{"compound": "monoclinic As₂La₆S", "space_group": "C2/m", "method": "r²SCAN+rVV10", "formation energy [eV/atom]": -1.29}
{"compound": "Lu2S2Te", "space_group": "Immm", "system": "(010) surface, 13.1 Å film", "method": "HISS", "calculated band gap [eV]": 3.08}
{"compound": "LaBS3", "space_group": "P21/m", "system": "(100) surface, 15.1 Å film", "method": "HSE06 hybrid DFT", "electron affinity [eV]": 3.63}
{"compound": "trigonal Cd₂SeTe₂Zn", "space_group": "P3m1", "system": "iodine dopant on a tellurium site (I_Te) (site 3 of 4), substituted fraction x = 1/16", "method": "r²SCAN+D3(BJ)-ATM", "substitution energy [eV]": 0.75}
{"compound": "Mg8S6TeSe", "space_group": "I-42m", "method": "DFT-LDA", "volume [Å³/atom]": 23.9}
{"compound": "monoclinic ordered Ga₀.₂Al₀.₈N", "space_group": "Cm", "system": "neutral nitrogen-on-aluminum antisite (N_Al) (site 1 of 4), simulation box of 50 atoms", "method": "DFT (PBEsol)", "net spin moment of the cell [μB]": 0.000, "largest spin moment on one atom [μB]": 0.090}
{"compound": "wolframite-type nickel(II) tungstate", "system": "ruthenium dopant on a nickel site (Ru_Ni), substituted fraction x = 1/4", "method": "DFT (PBEsol)", "remark": "not the ground state", "substitution energy [eV]": 0.71}
{"compound": "Cr2Ag2SbS6", "space_group": "C2/m", "system": "(010) surface, 10.7 Å film", "method": "r2SCAN meta-GGA", "calculated band gap [eV]": 0.62}
{"compound": "(10-10)-oriented trigonal MoTaW₄ surface", "space_group": "P-3m1", "system": "11.7 Å thick", "method": "HSE06 hybrid DFT", "work function [eV]": 4.27}
{"compound": "monoclinic As₂Rh₂SeTe", "space_group": "P2₁", "method": "AM05", "volume [Å³/atom]": 18.7}
{"compound": "trigonal dimagnesium silicate", "space_group": "P-3m1", "system": "silver dopant on a silicon site (Ag_Si), substituted fraction x = 1/4", "method": "r2SCAN meta-GGA", "net spin moment of the cell [μB]": 0.999, "largest spin moment on one atom [μB]": 0.629}
{"compound": "tetragonal BaGeLi₂O₄", "space_group": "I-42m", "method": "HSE12", "calculated widest gap near the Fermi level [eV]": 6.183, "calculated gap between filled and empty levels [eV]": 6.183}
{"compound": "Zr3IrNi2Zn3", "space_group": "P-62m", "method": "PBEsol+DMFT", "largest lasting moment of a d shell in the paramagnet [μB]": 0.050, "largest instantaneous moment of a d shell [μB]": 1.024, "mass enhancement of the quasiparticles": 1.050}
{"compound": "tetragonal Bi₂K₂Sc₂Se", "space_group": "I4/mmm", "system": "antimony dopant on a selenium site (Sb_Se), substituted fraction x = 1/5", "method": "r2SCAN meta-GGA", "density of states within about 0.4 eV of the Fermi level [states/eV per atom]": 0.259}
{"compound": "(110)-oriented cubic BaKSb surface", "space_group": "F-43m", "system": "14.4 Å thick", "method": "LAK", "remark": "doubtful: it includes the strain energy of another functional's geometry", "surface energy [J/m2]": 0.39}
{"compound": "tetragonal BaCa₆Mg₂", "space_group": "P4/mmm", "system": "neutral vacancy on the magnesium sublattice (V_Mg), 36-site supercell, all Δμ = 0 relative to the elemental phases", "method": "HSE06 hybrid DFT", "remark": "doubtful: it includes the strain energy of another functional's geometry", "formation energy [eV]": 0.25}
{"compound": "monoclinic CoCu₄S₇Si₂", "space_group": "C2", "method": "DFT (PBEsol)", "remark": "not the ground state", "bulk modulus [GPa]": 95}
{"compound": "CrNi3S4", "space_group": "P-43m", "method": "HSE06 hybrid DFT", "remark": "doubtful", "net magnetic moment [μB/atom]": 0.25}
{"compound": "(010)-oriented orthorhombic NiSc₃Zn₂ surface", "space_group": "Cmmm", "system": "13.7 Å thick", "method": "DFT-LDA", "work function [eV]": 4.00}
{"compound": "monoclinic CdMgO₃Zn", "space_group": "P2/m", "system": "neutral vacancy on the zinc sublattice (V_Zn) (site 1 of 2), 24-site supercell, all Δμ = 0 relative to the elemental phases", "method": "DFT-LDA", "remark": "doubtful: it includes the strain energy of another functional's geometry", "formation energy [eV]": 3.87}
{"compound": "PtNi2", "space_group": "C2/m", "system": "(100) surface, 3.9 Å film", "method": "DFT (PBEsol)", "net magnetic moment [μB/atom]": 0.72}
{"compound": "(010)-oriented orthorhombic Co₅IrSc₆ surface", "space_group": "Cmmm", "system": "19.7 Å thick", "method": "BEEF-vdW", "density of states within about 0.2 eV of the Fermi level [states/eV per atom]": 0.592, "largest spin moment on one atom [μB]": 0.912}
{"compound": "Br₂SeSr₂", "system": "sulfur dopant on a bromine site (S_Br) in a sheet, substituted fraction x = 1/14", "method": "HSE06 hybrid DFT", "lattice constant a [Å]": 4.518, "height between the outermost atoms [Å]": 6.761, "mean distance from the doped site to its 3 nearest neighbours [Å]": 2.919, "change in area per atom [%]": 0.415}
{"compound": "tetragonal Cd₄S₄TeZn", "space_group": "I-4m2", "method": "DFT (PBEsol)", "volume [Å³/atom]": 25.2}